Q: What does r2SCAN give for cubic manganese germanide (Mn2Ge) in F-43m?
A: The density ρ is 6.13 g cm⁻³, the cohesive energy (E_coh) is 3.49 eV per atom and the total density of states (TDOS) at EF is 0.489 per eV per atom.

Q: What does r2SCAN+rVV10 give for monoclinic cesium aluminum chloride (Cs2AlCl5) in C2/m?
A: The density ρ is 3.12 g cm⁻³, the formation energy with respect to competing phases is 104 meV/atom and the cohesive energy (E_coh) is 3.57 eV per atom.

Q: What does r2SCAN+rVV10 give for trigonal Hf4B4Bi3 in P3m1 (spin-unpolarized)?
A: The density ρ is 12.23 g cm⁻³, the cohesive energy (E_coh) is 6.03 eV per atom and the total density of states (TDOS) at EF is 0.359 per eV per atom.

Q: What does r2SCAN+U give for trigonal strontium manganese oxide (SrMnO2) in P3121?
A: The density ρ is 4.54 g cm⁻³.

Task: estimate the r2SCAN+U result for CuMn2O4 in Imma.
Answer: density ρ 5.37 g cm⁻³, formation energy with respect to competing phases 21 meV/atom and total density of states (TDOS) at EF 0.09 per eV per atom
When CuMn2O4 (Fd-3m) is measured, the density is 5.01 g/cm³.

Task: estimate the r2SCAN result for trigonal lanthanum bismuth iodide (La8Bi3I8) in P-3m1.
Answer: density ρ 5.67 g cm⁻³, formation energy with respect to competing phases 31 meV/atom, cohesive energy (E_coh) 4.00 eV per atom and total density of states (TDOS) at EF 0.36 per eV per atom

Task: estimate the r2SCAN result for orthorhombic sodium vanadium oxide (Na3VO4) in Pmn21.
Answer: density ρ 2.61 g cm⁻³, formation energy with respect to competing phases -82 meV/atom and cohesive energy (E_coh) 4.75 eV per atom
When Na3VO4 (cubic) is measured, the density is 2.722 g/cm³.

Task: estimate the r2SCAN+U result for rhombohedral lithium iron oxide (LiFe5O8) in R-3m.
Answer: density ρ 4.75 g cm⁻³ and formation energy with respect to competing phases 15 meV/atom
Experiment gives LiFe5O8 (inverse spinel) a density of 4.752 g/cm³.

Q: What does r2SCAN give for triclinic NaCuF3?
A: The density ρ is 4.09 g cm⁻³ and the formation energy with respect to competing phases is -8 meV/atom.

Q: What does r2SCAN+rVV10 give for monoclinic rubidium bismuth fluoride (RbBi2F7) in Cm?
A: The density ρ is 6.06 g cm⁻³ and the cohesive energy (E_coh) is 3.94 eV per atom.

Task: estimate the r2SCAN+rVV10 result for cubic intermetallic Mn2CuGa in F-43m.
Answer: density ρ 7.61 g cm⁻³, cohesive energy (E_coh) 3.68 eV per atom and total density of states (TDOS) at EF 0.455 per eV per atom

Task: estimate the r2SCAN result for orthorhombic Ca2SiB7 in Cmmm.
Answer: density ρ 2.47 g cm⁻³, formation energy with respect to competing phases 12 meV/atom, cohesive energy (E_coh) 5.70 eV per atom and total density of states (TDOS) at EF 0.11 per eV per atom

Task: estimate the r2SCAN result for Rb3Y2CrO6 in C2/m.
Answer: density ρ 5.15 g cm⁻³, formation energy with respect to competing phases 66 meV/atom and cohesive energy (E_coh) 5.18 eV per atom

Q: What does r2SCAN+rVV10 give for orthorhombic (NH4)2BeF4 in Pnma?
A: The density ρ is 1.78 g cm⁻³, the formation energy with respect to competing phases is -14 meV/atom and the cohesive energy (E_coh) is 3.88 eV per atom.

Task: estimate the r2SCAN+D4 result for TaOI3 in C2/m.
Answer: density ρ 6.01 g cm⁻³ and formation energy with respect to competing phases 5 meV/atom

Q: What does r2SCAN give for LiBO2 in P21/c?
A: The density ρ is 2.24 g cm⁻³ and the cohesive energy (E_coh) is 5.91 eV per atom.
In experiments on it, the density is 2.18 g/cm³.

Q: What does r2SCAN give for trigonal lithium chromium nitride (Li2CrN2) in P-3m1?
A: The density ρ is 3.74 g cm⁻³, the formation energy with respect to competing phases is 174 meV/atom, the cohesive energy (E_coh) is 3.88 eV per atom and the total density of states (TDOS) at EF is 0.51 per eV per atom.

Task: estimate the r2SCAN+rVV10 result for orthorhombic Cd3SnAs2Te2 in Pmc21.
Answer: density ρ 5.66 g cm⁻³, formation energy with respect to competing phases 62 meV/atom and cohesive energy (E_coh) 2.61 eV per atom

Task: estimate the r2SCAN result for Cs2Te in P-62m.
Answer: density ρ 4.08 g cm⁻³, formation energy with respect to competing phases 5 meV/atom and cohesive energy (E_coh) 2.45 eV per atom
Experiment gives Cs2Te (Pnma) a density of 4.3 g/cm³ (pycnometric).

Task: estimate the r2SCAN+U result for orthorhombic scandium tungsten oxide (ScWO4) in Pmc21.
Answer: density ρ 6.25 g cm⁻³ and formation energy with respect to competing phases 84 meV/atom

Task: estimate the r2SCAN result for monoclinic potassium lithium iron oxide (KLiFe2O4) in P21.
Answer: density ρ 3.18 g cm⁻³, formation energy with respect to competing phases 38 meV/atom and cohesive energy (E_coh) 4.72 eV per atom

Task: estimate the r2SCAN+rVV10 result for tetragonal palladium gold oxide (PdAu2O4) in I41/a.
Answer: density ρ 8.68 g cm⁻³, formation energy with respect to competing phases 142 meV/atom and cohesive energy (E_coh) 3.54 eV per atom

Q: What does r2SCAN give for Heusler Co2ZrAl?
A: The density ρ is 6.98 g cm⁻³, the formation energy with respect to competing phases is -87 meV/atom, the cohesive energy (E_coh) is 5.20 eV per atom and the total density of states (TDOS) at EF is 0.24 per eV per atom.

Task: estimate the r2SCAN result for hexagonal scandium manganese germanide (ScMn6Ge6) in P6/mmm.
Answer: density ρ 7.32 g cm⁻³, cohesive energy (E_coh) 3.88 eV per atom and total density of states (TDOS) at EF 0.232 per eV per atom

Q: What does r2SCAN give for OsPtAs4 in P21/c (no spin)?
A: The density ρ is 10.36 g cm⁻³, the cohesive energy (E_coh) is 4.55 eV per atom and the total density of states (TDOS) at EF is 0.19 per eV per atom.

Task: estimate the r2SCAN+rVV10 result for rhombohedral francium bismuth chloride (Fr3Bi2Cl9) in R3m.
Answer: density ρ 5.03 g cm⁻³ and formation energy with respect to competing phases 8 meV/atom

Task: estimate the r2SCAN result for orthorhombic potassium platinum arsenide (K2PtAs2) in Cmcm.
Answer: density ρ 4.99 g cm⁻³ and cohesive energy (E_coh) 3.25 eV per atom

Q: What does PBE give for hexagonal lutetium molybdenum boride (LuMoB4) in P-62m?
A: The density ρ is 8.21 g cm⁻³, the cohesive energy (E_coh) is 6.31 eV per atom and the total density of states (TDOS) at EF is 0.29 per eV per atom.

Task: estimate the r2SCAN result for orthorhombic intermetallic NaRhIn2 in Cmcm.
Answer: density ρ 6.87 g cm⁻³, formation energy with respect to competing phases 70 meV/atom and total density of states (TDOS) at EF 0.37 per eV per atom

Q: What does r2SCAN give for Sr2ScTaO6 in I4/m?
A: The density ρ is 6.31 g cm⁻³, the formation energy with respect to competing phases is -75 meV/atom and the cohesive energy (E_coh) is 6.76 eV per atom.

Task: estimate the r2SCAN+U result for orthorhombic iron osmium oxide (FeOsO4) in P21212.
Answer: density ρ 8.16 g cm⁻³

Task: estimate the r2SCAN+rVV10 result for rhombohedral yttrium telluride (Y2Te3) in R-3m.
Answer: density ρ 5.39 g cm⁻³, formation energy with respect to competing phases 74 meV/atom and cohesive energy (E_coh) 4.85 eV per atom